Calculated properties

According to CCSD(T)//ωB97X-D3(BJ), TaOF → TaO + F (gas phase) (remark: not checked against measurements) has a bond strength (BDE, 0 K) of 5.84 eV.
At the PBE0-D3(BJ)//ωB97X-D3(BJ) level, the gas-phase dissociation IrI4 → IrI3 + I (remark: not checked against measurements; a ground state's spin is unsure) shows a bond strength (BDE, 0 K) of 2.07 eV.
According to r2SCAN-D4//ωB97X-D3(BJ), the gas-phase dissociation Ta(vinyl)F4 → TaF4 + C2H3 (remark: not checked against measurements) has a bond strength (BDE, 0 K) of 3.27 eV.
At the r2SCAN-D4//ωB97X-D3(BJ) level, the gas-phase dissociation SnCl4(OMe2) → SnCl3(OMe2) + Cl (remark: not checked against measurements) shows a bond strength (BDE, 0 K) of 3.36 eV.
According to B2GP-PLYP-D3(BJ)//ωB97X-D3(BJ), the gas-phase dissociation Zn(OH)(Me-amd) → Zn(Me-amd) + OH (Me-amd: N,N'-dimethylacetamidinato) (remark: not checked against measurements) has a bond strength (BDE, 0 K) of 4.25 eV.
According to B2GP-PLYP-D3(BJ)//ωB97X-D3(BJ), the gas-phase dissociation GaMe2(nPr) → GaMe2 + nPr (remark: not checked against measurements) has a bond strength (BDE, 0 K) of 3.03 eV.
According to ωB97M-V//ωB97X-D3(BJ), the gas-phase dissociation RhCp(NH3) → Rh(NH3) + Cp (remark: not checked against measurements) has a bond strength (BDE, 0 K) of 3.24 eV.
At the B2GP-PLYP-D3(BJ)//ωB97X-D3(BJ) level, the gas-phase dissociation Rh(CO)(NH3) → Rh(CO) + NH3 (remark: not checked against measurements) shows a bond strength (BDE, 0 K) of 1.44 eV.
At the PBE0-D3(BJ)//ωB97X-D3(BJ) level, the gas-phase dissociation AsH2Ph → AsHPh + H (remark: not checked against measurements) shows a bond strength (BDE, 0 K) of 2.84 eV.
At the B2GP-PLYP-D3(BJ)//ωB97X-D3(BJ) level, the gas-phase dissociation TiCpCl3 → TiCl3 + Cp (remark: not checked against measurements) shows a bond strength (BDE, 0 K) of 3.52 eV.
At the B2GP-PLYP-D3(BJ)//ωB97X-D3(BJ) level, the gas-phase dissociation SiCl2(NH2)2 → SiCl2(NH2) + NH2 (remark: not checked against measurements) shows a bond strength (BDE, 0 K) of 4.69 eV.
At the B2GP-PLYP-D3(BJ)//ωB97X-D3(BJ) level, the gas-phase dissociation GeCl3(NHMe) → GeCl3 + NHMe (remark: not checked against measurements) shows a bond strength (BDE, 0 K) of 3.36 eV.